First-principles data

With RPBE on r²SCAN+rVV10 geometries, we obtain for one Al atom on suspended single-layer 1H-WS2 with two adjacent S2 double vacancies, each an empty column (remark: the same calculation in r2SCAN+rVV10 missed its lab check) a binding energy at the most stable site, relative to the free atom (positive = bound) of 2.08 eV, an energy at the top of the pass-through barrier, relative to the atom far from the sheet of -0.76 eV, a most favourable site energy, adatom on the perfect sheet taken as zero of -1.57 eV and an energy at the through-sheet saddle point with respect to an adatom on the defect-free sheet of -0.26 eV.
Calculations on the gas-phase ligand exchange Sc(MeCp)3 + AlH3 → ScH(MeCp)2 + AlH2(MeCp) with collision-limit rate theory on PBE0-D3(BJ)//ωB97X-D3(BJ) (remark: not checked against measurements; no saddle was found, and the real rate may be far lower; the pair may be trapped as a complex) yield an upper-bound log₁₀[k_∞(100 °C)/(cm³ molec⁻¹ s⁻¹)] of -9.5, an upper-bound log₁₀[k_∞(200 °C)/(cm³ molec⁻¹ s⁻¹)] of -9.4, an upper-bound log₁₀[k_∞(300 °C)/(cm³ molec⁻¹ s⁻¹)] of -9.3 and an upper-bound log₁₀[k_∞(400 °C)/(cm³ molec⁻¹ s⁻¹)] of -9.3.
Calculations on an In atom (bonded to 5 O; to 4 O without the defect; 2.39 Å from the defect) at interstitial H (charge -1; as a hydroxyl; nearest metals Ga at 2.4 Å, In at 2.4 Å, Zn at 2.4 Å, In at 2.7 Å and Ga at 3.4 Å) in amorphous InGaZnO4 (cooled at 3 K/ps) with r2SCAN meta-GGA (remark: not checked against measurements; a learned potential made the glass; metals trap two of the electrons, and in HSE06 such forms are almost never as stable as charge +1; includes a lasting rearrangement of the glass; without the cell's charged background, about 0.2 eV higher per unit of positive charge; with the core hole its sign may differ) yield an initial-state In 1s core-level shift (CLS) from the mean In binding energy in the defect-free film of 0.54 eV and a ΔE_B(In 1s, initial state) with respect to the same site in the defect-free cell of -0.13 eV.
Calculations on a surface O atom (bonded to 2 Si; 2.6 Å below the surface's top heavy atom; one of 10 alike) of α-quartz SiO2(10-10) with 7.6 vicinal silanols per nm² with r²SCAN on r²SCAN+rVV10 geometries yield a ground-state Bader charge of O of -1.62 e, an O Bader charge (core-hole state, incl. hole charge) of -0.90 e and a CLS_max − CLS_min for O 1s over like atoms (initial state) of 0.13 eV.
Calculations on one impact of a neutral 4 eV Xe atom on clean (111)-oriented platinum surface (incidence angle 45° from the surface normal, impact parameters 1.69 and 0.41 Å to two top-layer Pt atoms, slab at 0 K, depth measured from the topmost host atom, positive inward) with r²SCAN molecular dynamics (remark: one trajectory, not a mean) yield a change in potential energy ΔU at t = 1.3 fs of -0.06 eV, a change in potential energy ΔU at t = 27.2 fs of -0.10 eV, a change in potential energy ΔU at t = 53.7 fs of -0.11 eV, a change in potential energy ΔU at t = 80.2 fs of -0.03 eV, a change in potential energy ΔU at t = 107.3 fs of 0.45 eV and a change in potential energy ΔU at t = 131 fs of 1.38 eV.
Calculations on a random distribution of silicon vacancies in PtSi (No. 62) (concentration 24% on the silicon sublattice, 12.0 per 100 sites overall) with DFT (PBEsol) (remark: the perfect host distorts too; a cell changed shape, which a film might not allow) yield a mass density of 13.0 g/cm3 and a volumetric strain with respect to the ideal crystal with an equal number of sites (error bar of at least 0.5 percentage points) of -7.5 %.
Calculations on the (11-20) 180° domain wall in wurtzite Zn0.833Mg0.167O (armchair IDB, one randomly generated alloy supercell, N = 240 sites) with LDA on r²SCAN+rVV10 geometries (remark: not checked against measurements) yield a domain wall energy of 211 mJ/m² and a mean energy barrier for one-step propagation of a planar domain wall of 137 mJ/m².
With r²SCAN+rVV10 with HSE06 band edges, we obtain for Y replacing Ga in GaSb a single stable charge state of the dopant of 0.00 e.
With DFT (PBEsol), we obtain for a single Co adatom on one layer of pseudomorphic Ni on Ru(0001) (remark: it's partly embedded in the top layer; the added element's arrangement is assumed) an energy change for site exchange with a surface atom of -0.096 eV.
With one-shot HSE06 on r²SCAN+rVV10 orbitals and geometries, we obtain for an unsupported 3-cation-layer Hf0.5Zr0.5O2 (001) slab cleaved from the monoclinic P21/c phase (alternating Hf and Zr planes, bare surfaces) (remark: not checked against measurements) a parent-crystal ΔE vs. bulk monoclinic (P21/c) of 0.1 meV per cation.
Calculations on adsorbed AlBr on Al-terminated Al3Ta(110) with rev-vdW-DF2 (remark: this method missed its lab check; the surface itself rearranges; some starts fell apart, so it may be short-lived) yield an adsorbate binding energy (negative = attractive) of -1.56 eV and a formation energy referenced to solid Al and gas-phase HBr and H2 of -1.18 eV.
With r²SCAN-D4/SMD//B3LYP-D4, we obtain for the aqueous-phase reaction between Si(OH)2(NH2)(NHSiH3) and H3PO4 giving Si(OH)2(NH2)(OP(O)(OH)2) and SiH3(NH2) (undissociated solutes at 1 mol L⁻¹ in pure water, no explicit solvent molecules) (remark: checked against only a few measurements) a reaction Gibbs energy Δ_rG at 25 °C of -50.0 kJ/mol.
Calculations on the ligand-exchange pathway from WF6 + AlH(CH3)2 to WHF5 + Al(CH3)2F in the gas phase with transition-state theory with Eckart tunneling on ωB97M-V//ωB97X-D3(BJ) (remark: not checked against measurements; overstated, as the saddle lies below the reactants) yield a decadic logarithm of the reaction rate constant in cm³ per molecule per second at 100 °C in the high-pressure limit of -14.7, a decadic logarithm of the reaction rate constant in cm³ per molecule per second at 200 °C in the high-pressure limit of -14.6, a decadic logarithm of the reaction rate constant in cm³ per molecule per second at 300 °C in the high-pressure limit of -14.4 and a decadic logarithm of the reaction rate constant in cm³ per molecule per second at 400 °C in the high-pressure limit of -14.3.
With DD-RSH-CAM, we obtain for an interstitial Ar atom in beta-CSi (remark: the carriers may be the host's own; a lower state may be missing; this method missed its lab check) a highest stable charge state of 2 e and a lowest stable defect charge state of 0.00 e.
Calculations on the band of the symmetric N-H stretch of weakly hydrogen-bonded NH2 bonded to Si (2 modes per cell) at the reacting site after the step Mo(CO)6 → Mo(CO)5* + CO on β-Si3N4(0001) functionalized with NH2 at 6.0/nm² and NH at 6.0/nm² (slab model with a cell area of 1.5 nm²) with rev-vdW-DF2 (remark: not checked against measurements; the product may have lower forms) yield an integrated IR absorption intensity per cell, polarised along the surface normal of 3.8 km/mol.
With transition-state theory on rev-vdW-DF2//r²SCAN+rVV10 (no better than guessing on published processes), we obtain for the initial uptake of MoCl5 after the inhibitor (dimethylamino)dimethyl(octyl)silane (100 Pa; a layer with a one-molecule gap in each cell wherever it stays) on bare W(110) versus amorphous Si3N4 with 4.3 NH2 and 4.3 NH per nm² (precursor at 10 Pa) (remark: this method missed its lab check on sticking probabilities; first steps on ideal surfaces, not a film's selectivity; one patch of a glass that a learned potential made; the slab has a lower form; this approach missed its lab check on selectivity; uptake on Si3N4 may be too high; uptake on W(110) may be too high) a log10 of the relative uptake rate on W(110) versus Si3N4 at 250 °C of 0.0 and a log10 of the relative uptake rate on W(110) versus Si3N4 at 400 °C of 0.5.